According to PET-OMat-S (machine-learned potential), Sb substituting for Cd in Cs2MgCdP2 [P-4m2] (1 in 8) has a substitution energy of 1.41 eV.

According to r2SCAN+D3(BJ), the point defect Lu(W) in 2H-WSe2 (1/8 substitution) has a substitution energy of -0.19 eV.

At the optB88-vdW level, rhombohedral Ti3Pd2Al2 [No. 166] shows a density of states within about 0.4 eV of the Fermi energy of 0.881 states/eV per atom, a spin polarization around the Fermi energy of 8.92 % and a maximum local spin moment of 1.050 Bohr magnetons.

At the optB88-vdW level, the (100) surface of CaTl2I4 [C2/m] (6.5 Å film) shows a conduction band minimum below the vacuum level of 3.20 eV.

At the GGA-PBEsol level, orthorhombic Ba2HgSb2 (100) [No. 36] (film thickness 7.3 Å) shows a conduction band minimum below the vacuum level of 3.12 eV.

According to r²SCAN, tetragonal PtTe (101) [No. 131] (film thickness 3.4 Å) has a surface formation energy of 0.76 J/m².

At the SOGGA level, rhombohedral SnGe8C (11-20) [No. 160] (film thickness 5.9 Å) shows a workfunction of 4.34 eV.

According to SCAN+rVV10, monoclinic YHOS [No. 11] has a calculated bandgap energy of 3.04 eV.

According to GGA-PBEsol, monoclinic BaSrMgSi2O7 [No. 4] has a calculated bandgap energy of 4.55 eV.

At the HSE level, the (10-10) surface of In5Sn [R32] (9.9 Å film) (remark: doubtful) shows a workfunction of 3.98 eV.

According to HISS, Hg substituting for In (site 2 of 2) in NaScIn2Cl6 [R3] (1 in 8) has a calculated largest gap near E_F of 2.230 eV, a calculated highest occupied to lowest unoccupied eigenvalue gap of 1.677 eV, a M_tot per cell of 1 Bohr magnetons and a maximum local spin moment of 0.535 Bohr magnetons.

At the SG4 level, rhombohedral InAl4N2P3 (11-20) [No. 160] (film thickness 7.3 Å) shows a calculated bandgap energy of 1.11 eV.

According to r²SCAN, Ga6NP5 [C222] has a lattice parameter a of 5.304 Å, a cell length b of 15.81 Å and a cell length c of 5.295 Å.

According to r²SCAN, rhombohedral Cu3AgAl4O8 [No. 166] has a m_e* of 0.67 m0.

According to HSE, the point defect Ge(Si) (3-fold site) in monoclinic Sc3Cu4Si4 [No. 12] (1/12 substitution) has a substitution energy of 0.02 eV.

At the GGA-PBEsol level, rhombohedral SrPdGa2 (11-20) [No. 166] (film thickness 10.8 Å) shows a workfunction of 3.70 eV.

At the HSE level, cubic CaInF6 [No. 225] shows a calculated bandgap energy of 0.00 eV.

According to r²SCAN, the neutral point defect Te(Hf) in trigonal HfZrCTe [No. 164] (32-atom cell, μ_i = μ_i(pure element)) has a formation energy of 6.00 eV.

According to r2SCAN+D3(BJ), the point defect Sn(In) in tetragonal Ca2Zn4InGa3 [No. 115] (1/4 substitution) has a density of states within about 0.4 eV of the Fermi energy of 0.300 states/eV per atom.

According to r²SCAN, a (110) film of Zr2FeIn (ca. 9 Å thick, in the ordered crystal's own setting, outermost In sites occupied by Al) has a density of states within about 0.2 eV of the Fermi energy of 0.641 states/eV per atom.

When ZrS2 (phase not stated) is measured, the band gap is 1.68 eV (indirect). According to HSE06+D3(BJ), hexagonal ZrS2 [No. 186] has a calculated bandgap energy of 1.77 eV.

At the r²SCAN level, the neutral point defect V(P) in hexagonal Mo2AsP [No. 187] (36-atom cell, μ_i = μ_i(pure element)) shows a formation energy of 3.76 eV.

At the r2SCAN+rVV10 level, FeGeO3 clinopyroxene (001) [No. 15] (film thickness 5.0 Å) shows a maximum local spin moment of 3.436 Bohr magnetons.

At the PET-OMAD-S (machine-learned potential) level, Ca2AgAu3Ge2S8 [P2] shows a volume of 22.2 Å^3/atom.

According to r2SCAN+rVV10, tetragonal FeCo2Pt3Ni2 (110) [No. 99] (film thickness 9.4 Å) has a workfunction of 5.03 eV.

According to OFR2, Au substituting for Ni in LaNiCuGa [R3m] (1 in 8) has a density of states within about 0.4 eV of the Fermi energy of 0.720 states/eV per atom.

At the r2SCAN+SOC level, the neutral point defect V(N) (site 2 of 3) in hexagonal WMo4N5 [No. 187] (40-atom cell, μ_i = μ_i(pure element)) (remark: doubtful: the cell isn't fully relaxed) shows a formation energy of 0.20 eV.

According to HSE, the neutral point defect V(Ta) in tetragonal BaTa2O6 [No. 123] (supercell of 36 atoms) (remark: doubtful) has a M_tot per cell of 0.500 Bohr magnetons and a maximum local spin moment of 1.455 Bohr magnetons.

At the r2SCAN+rVV10 level, the (100) surface of HfSbTe [Immm] (5.8 Å film) (remark: doubtful: it includes the strain energy of another functional's geometry) shows a surface formation energy of 1.16 J/m².

According to vdW-DF3-opt1, a neutral Se vacancy (site 5 of 5) in a sheet of TiSn4Se10 (30-atom cell, from the pure elements) (remark: doubtful: it includes the strain energy of another functional's geometry) has a formation energy of 0.90 eV.

At the HSE level, the point defect Cl(O) (site 3 of 3) in monoclinic LiLaC2O6 [No. 15] (1/24 substitution) shows a lattice parameter a of 10.29 Å, a cell length b of 8.172 Å, a cell length c of 6.981 Å, a d_avg (doped site to nearest atom) of 2.424 Å and a change in average atomic volume of 5.132 %.

At the HSE12 level, the neutral point defect Rh(Cu) in tetragonal LaRh2Cu4 [No. 139] (supercell of 28 atoms) (remark: doubtful: the cells may be in different spin or electronic states, so their differences needn't come from the stated change) shows a density of states within about 0.4 eV of the Fermi energy of 0.405 states/eV per atom.